First-principles data

* Y4GaAlN6 (space group C2/m): HSE06 calculated minimum direct band gap 2.538 eV
* Hf4 Ni1 Pd7 Zn4 (space group #215): HSE06 DOS near EF (about ±0.4 eV) 0.447 states/eV per atom
* Al1 C1 Ti2 (space group #160): N12 DOS near EF (about ±0.2 eV) 0.378 states/eV per atom, mean Fermi velocity ⟨vF⟩ 3.778 10⁵ m/s
* Ca1 Mg1 O7 V2 (space group #5): HSE06 B0 87 GPa